DFT results

compound & system & functional & remark & O 1s binding energy (referenced to the vacuum level of the adsorbate-free surface, calibrated to one measured line) [eV] & O 1s core-level shift with respect to the substrate line [eV] \\
\hline
hydroxylated α-cristobalite SiO2(101) (single silanols, 4.9 OH/nm²) & surface O atom (bonded to H and Si, and to Hf of the adsorbate; level with the adsorbate-free surface's top heavy atom) beside the adsorbed product of the step O-Hf(NEtMe)3* + H2 → O-HfH(NEtMe)2* + HNEtMe (earlier: Hf(NEtMe)4 binds at O-H and loses NEtMe as HNEtMe), adsorbed at a surface density of 0.61 × 10¹⁴ per cm² & HSE06 ΔSCF on r²SCAN+rVV10 geometries & its lab check passed, but had no case like this; the product may have lower forms & 538.96 & 1.00 \\